DFT results

the (2+/+) half-cell of aqueous [Cu(C₆H₁₅NO₃)(H₂O)] (ligand, in any protonation state: triethanolamine) was studied in ωB97M-V/SMD//B3LYP-D4 with 12 explicit outer waters (remark: the method's mean absolute error on like measurements is 0.19 V), where its standard-state reduction potential referenced to SHE equals 0.04 V. Within r²SCAN-D4/SMD//B3LYP-D4 with 12 explicit outer waters, the aqueous half-reaction [WO2Cl2(OH)2]²⁻ + e⁻ ⇌ [WO3Cl2]³⁻ + H2O (remark: the method's mean absolute error on like measurements is 0.30 V; a species may have a lower form) is found to have a standard-state reduction potential referenced to SHE of -1.84 V. Within LC-ωPBE-D3(BJ)/SMD//B3LYP-D4 with no outer waters and a literature proton hydration energy, the aqueous half-reaction [Cu(NH3)4(H2O)]³⁺ + H2O + e⁻ ⇌ [Cu(NH3)4(H2O)2]²⁺ (remark: the same calculation in ωB97M-V/SMD missed its lab check; the method's mean absolute error on like measurements is 0.44 V) is found to have a standard-state reduction potential referenced to SHE of 2.28 V. Within ωB97M-V/SMD//B3LYP-D4 with 12 explicit outer waters, the half-cell reaction [WO₂F₃(OH)]²⁻(aq) + e⁻ ⇌ [WO₂F₃(OH)]³⁻(aq) (remark: the method's mean absolute error on like measurements is 0.19 V) is found to have a standard-state reduction potential referenced to SHE of -1.24 V. the aqueous [Sn(C₂O₄)(OH)₃(H₂O)]⁻/[Sn(C₂O₄)(OH)]⁻ redox couple (reduction consumes 2 H⁺ and 2 e⁻ and releases 3 H₂O) (ligand, in any protonation state: oxalate) was studied in LC-ωPBE-D3(BJ)/SMD//B3LYP-D4 with no outer waters (remark: the same calculation in ωB97M-V/SMD missed its lab check; the method's mean absolute error on like measurements is 0.44 V), where its standard-state reduction potential referenced to SHE equals 0.22 V. Within PBE0-D3(BJ)/SMD//B3LYP-D4 with no outer waters and a literature proton hydration energy, the half-cell reaction [Cu(C₆H₄O₂)₂]²⁻(aq) + e⁻ ⇌ [Cu(C₆H₄O₂)₂]³⁻(aq) (ligand, in any protonation state: catecholate) (remark: the same calculation in ωB97M-V/SMD missed its lab check; the method's mean absolute error on like measurements is 0.38 V) is found to have a standard-state reduction potential referenced to SHE of -1.53 V. the (2+/+) half-cell of aqueous [Ce(SO₄)(H₂O)₇] (ligand, in any protonation state: sulfate) was studied in PBE0-D3(BJ)/SMD//B3LYP-D4 with no outer waters and a literature proton hydration energy (remark: the same calculation in ωB97M-V/SMD missed its lab check; the method's mean absolute error on like measurements is 0.38 V), where its standard-state reduction potential referenced to SHE equals 2.19 V. Within LC-ωPBE-D3(BJ)/SMD//B3LYP-D4 with no outer waters and a literature proton hydration energy, the electrode reaction [VOCl₂(H₂O)₃](aq) + e⁻ → [VCl₂(OH)₂(H₂O)₂]⁻(aq) (remark: the same calculation in ωB97M-V/SMD missed its lab check; the method's mean absolute error on like measurements is 0.44 V) is found to have a standard-state reduction potential referenced to SHE of 0.02 V. Within LC-ωPBE-D3(BJ)/SMD//B3LYP-D4 with no outer waters and a literature proton hydration energy, the aqueous half-reaction [Ni(H2O2)(O2)(H2O)4]⁺ + e⁻ ⇌ [Ni(HO2)2(H2O)4] (ligand, in any protonation state: peroxide) (remark: the same calculation in ωB97M-V/SMD missed its lab check; the method's mean absolute error on like measurements is 0.44 V; a ligand is largely a radical, so the oxidation state is only formal) is found to have a standard-state reduction potential referenced to SHE of 0.06 V. Within r²SCAN-D4/SMD//B3LYP-D4 with 12 explicit outer waters, the aqueous half-reaction [Cu(NH3)(H2O)5]³⁺ + e⁻ ⇌ [Cu(NH3)(H2O)4]²⁺ + H2O (remark: the method's mean absolute error on like measurements is 0.30 V; a structure keeps a stray imaginary mode) is found to have a standard-state reduction potential referenced to SHE of 1.90 V. the [Ru(C₂H₆O₇P₂)(H₂O)₄]⁺(aq)/[Ru(C₂H₆O₇P₂)(H₂O)₄](aq) half-cell (ligand, in any protonation state: 1-hydroxyethane-1,1-diphosphonate) was studied in r²SCAN-D4/SMD//B3LYP-D4 with no outer waters and a literature proton hydration energy (remark: the same calculation in ωB97M-V/SMD missed its lab check; the method's mean absolute error on like measurements is 0.26 V), where its standard-state reduction potential referenced to SHE equals -0.17 V. the aqueous half-reaction [VF5(OH)]⁻ + H⁺ + e⁻ ⇌ [VF5(H2O)]⁻ was studied in r²SCAN-D4/SMD//B3LYP-D4 with no outer waters (remark: the same calculation in ωB97M-V/SMD missed its lab check; the method's mean absolute error on like measurements is 0.26 V), where its standard-state reduction potential referenced to SHE equals 1.04 V.